{"compound": "hafnium tribromide", "space_group": "P6_3/mcm", "method": "r²SCAN+rVV10", "formation energy from the elements [eV per atom]": -1.48}